Simulation summary

PET-OMAD-S (machine-learned potential) run on Na2LaSbTe2S2 [P2/m] (remark: doubtful: the cell and its end members may not have kept one structure) finished: ΔH_mix relative to Na2LaSbTe4 (P2/m) and Na2LaSbS4 (P2/m) = 6.775 meV/atom